Compound; Theory; Remark; Nearest surface N distance from adsorbate Ta [Å]; Shortest adsorbate-surface Ta-Ta bond length [Å]; Nearest surface Ta distance from adsorbate Br [Å]; Nearest surface Ta distance from adsorbate N [Å]; Maximum Ta–Br bond distance in the adsorbate [Å]; Internal Br-H bond length of the adsorbate [Å]
Ta(HBr)NBr on N-terminated ε-TaN(10-11); rev-vdW-DF2; some starts fell apart, so it may be short-lived; 2.19; 2.72; 2.72; 2.08; 2.72; 1.48